Simulation summary

[TPSS] ordered W0.5Mo0.5 (R-3m, no. 166), on the lattice of NbMo: electronic density of states near the Fermi level (within about 0.2 eV) = 0.752 states/eV per atom